compound	symmetry	case	theory	remark	result
alpha-Al2O3	-	Ga_Al–C_Al, charge +1, atom: Ga with 6 O at 1.81 to 2.35 Å, part of the defect	r²SCAN	-	Ga Bader charge q (ground state) 1.98 e
wurtzite GaN	P63mc, hexagonal	V_N–S_N, charge state 0	r²SCAN	-	Ga Bader charge (one atom, 1.4 Å from the defect center) 0.94 e; average net Bader charge of 2 gallium atoms at a distance of 2.4 Å from the defect centre 1.08 e; Ga Bader charge (one atom, 2.5 Å from the defect center) 1.54 e; average net Bader charge of 2 nitrogen atoms at a distance of 2.8 Å from the defect centre -1.60 e; average net Bader charge of 2 nitrogen atoms at a distance of 2.9 Å from the defect centre -1.60 e; Ga Bader charge (one atom, 3.2 Å from the defect center) 1.18 e
bare a-InGaZnO4	-	surface Ga atom (bonded to 4 O, and to N of the adsorbate; 1.8 Å below the adsorbate-free surface's top heavy atom) beside intact adsorbed Ti(NMe2)4, surface concentration Γ = 0.86 nm⁻²	r²SCAN on r²SCAN+rVV10 geometries	one small patch, and a learned potential made the glass; at best metastable, as a reacted form is lower	ground-state q_Bader(Ga) 1.84 e; Bader charge of Ga with the core hole (hole charge included) 2.19 e
beta-Ga2O3	C2/m	Sn on Ga's site next to a vacancy of O, charge +1, on the O site with 3 Ga at 1.84 to 1.94 Å and the Ga site with 4 O at 1.84 to 1.87 Å, atom: Ga with 5 O at 1.91 to 2.03 Å, 2.1 Å from the defect	r²SCAN	-	Ga Bader charge q (ground state) 1.90 e; change in Ga Bader charge relative to the perfect crystal -0.10 e
an extra Ga atom in hydrogenated amorphous carbon (a-C:H) with 36% H	-	charge 0, mean over cells	r²SCAN	the glass is a bond-switching model; charge or spin leaves the guest in some cells	Ga Bader charge, transition-state configuration of migration 0.72 e; total magnetisation at the diffusion saddle point 1 μ_B; nearest-neighbor distance of Ga at the transition state of migration 1.75 Å; distortion energy of the amorphous matrix at the saddle point for migration 3.07 eV
a-SiO2 functionalized with OH at 4.1 groups/nm²	-	Ga atom (in CH3Ga; bonded to C, and to 2 O of the surface) of the adsorbed product of the step O-H* + O-GaMe2* → (O)2GaMe* + CH4 (earlier: GaMe3 binds at O-H and loses Me as CH4), surface concentration Γ = 0.69 nm⁻²	r²SCAN on r²SCAN+rVV10 geometries	one small patch, and a learned potential made the glass; the surface is metastable, as it has a lower form; the product may have lower forms	ground-state q_Bader(Ga) 1.68 e; Bader charge of Ga with the core hole (hole charge included) 2.03 e; ΔN_Bader of the adsorbate (core-hole state minus ground state, overestimates charge transfer) 0.37
bare GaAs(110) surface	-	surface Ga atom (bonded to 3 As, and to O of the adsorbate; 0.5 Å below the adsorbate-free surface's top heavy atom; one of 2 alike) beside reacted O3 (split into O2 (on As and Ga) and O (on Ga)), surface concentration Γ = 0.74 nm⁻²	r²SCAN on r²SCAN+rVV10 geometries	other products may be lower	ground-state q_Bader(Ga) 0.87 e; Bader charge of Ga with the core hole (hole charge included) 0.82 e; spread of the Ga 2p3/2 initial-state shifts across like atoms (highest minus lowest) 0.18 eV
CuAu-type In0.5Ga0.5As	-	Zr_Ga, In and Ga in alternate (001) planes (the real alloy is mostly random), charge +1, atom: Ga with 4 As at 2.45 to 2.49 Å, 4.2 Å from the defect	r²SCAN	-	Ga Bader charge q (ground state) 0.69 e; change in Ga Bader charge relative to the perfect crystal 0.01 e
uncovered (111) face of rhodium	-	Ga atom (in C2H5Ga; bonded to C, and to 3 Rh of the surface) of reacted GaEt3 (split into C2H5Ga (on Rh) and 2 × C2H5 (on Rh)), surface concentration Γ = 1.01 nm⁻²	r²SCAN on r²SCAN+rVV10 geometries	other products may be lower	ground-state q_Bader(Ga) 0.80 e; Bader charge of Ga with the core hole (hole charge included) 0.75 e; ΔN_Bader of the adsorbate (core-hole state minus ground state, overestimates charge transfer) 1.02
zinc-blende GaP	F-43m	interstitial P, charge -1, atom: Ga with 4 P at 2.25 to 2.38 Å, 2.2 Å from the defect	r²SCAN	-	Ga Bader charge q (ground state) 0.76 e; change in Ga Bader charge relative to the perfect crystal -0.04 e
hexagonal AlN	P63mc, hexagonal	Al-site Ga at an IDB* on the (10-10) plane, charge state 0	r²SCAN	-	net atomic charge of Ga from Bader analysis, site nearest the fault plane 1.66 e; nearest-neighbour distance of Ga at the site closest to the fault plane 1.918 Å; Bader charge on Ga in the bulk-like region far from the fault 1.66 e; shortest interatomic distance to Ga at a site far from the fault 1.938 Å; V_rel (far from the fault) 1.9 Å3
cubic Ta	Im-3m, cubic	Ga solute atom at an Ta lattice site, coherent TB on (112),, after a lateral shift from the ideal structure	r²SCAN	-	net atomic charge of Ga from Bader analysis, site nearest the fault plane -0.74 e; nearest-neighbour distance of Ga at the site closest to the fault plane 2.827 Å; Bader charge on Ga in the bulk-like region far from the fault -0.76 e; shortest interatomic distance to Ga at a site far from the fault 2.87 Å; V_rel (far from the fault) -2.8 Å3
amorphous Ta36Si14N50 with one added Ga atom	-	initial guess: largest voids, structure relaxed, mean across sites	r²SCAN	a learned potential made the glass	Bader charge of Ga at the transition state of the easiest hop 1.07 e; V_Bader(Ga) at the lowest-barrier saddle point 11.5 Å3; magnetic moment of Ga at the saddle point of the jump with the lowest migration barrier 0.0 μ_B; closest-atom distance from Ga at the transition state of the lowest-barrier diffusion hop 1.88 Å
one Ga atom on free-standing pristine monolayer 1T-PtS2	-	where it lands	r²SCAN+rVV10	-	net atomic charge of Ga from Bader analysis 0.64 e; minimum Ga–S separation 2.61 Å; minimum Ga–Pt separation 3.11 Å
one Ga adatom on unsupported graphene with a divacancy whose 4 edge carbons are replaced in alternation by N and O	-	at its final position after adsorption	r²SCAN+rVV10	-	net atomic charge of Ga from Bader analysis 0.74 e; m_Hirshfeld(Ga) 0.00 μ_B; total magnetic moment 0 μ_B; minimum Ga–N separation 2.29 Å; minimum Ga–O separation 2.40 Å
isolated gallium atom on a free-standing hexagonal BN monolayer with a single nitrogen vacancy	-	in its adsorbed configuration, reached from the upper face	r²SCAN+rVV10	-	net atomic charge of Ga from Bader analysis 0.27 e; m_Hirshfeld(Ga) 0.00 μ_B; total magnetic moment 0 μ_B; minimum Ga–B separation 2.11 Å
Ir(111), with a quarter layer of O in fcc hollows (2×2)	-	Ga atom (in CH3Ga; bonded to C, and to 3 Ir of the surface) of reacted GaMe3 (split into CH3Ga (on Ir) and 2 × CH3 (on Ir)), coverage 0.98 per nm²	r²SCAN on r²SCAN+rVV10 geometries	other products may be lower	ground-state q_Bader(Ga) 0.99 e; Bader charge of Ga with the core hole (hole charge included) 0.99 e; ΔN_Bader of the adsorbate (core-hole state minus ground state, overestimates charge transfer) 0.98
tetragonal CuAl2	I4/mcm, tetragonal	Ga_Cu	r²SCAN	-	q_Bader(Ga) -1.63 e; atomic magnetic moment of gallium 0.0 μ_B; trace of the relaxation volume tensor 6.9 Å3; nearest Ga–Cu separation 2.38 Å; nearest Ga–Al separation 2.66 Å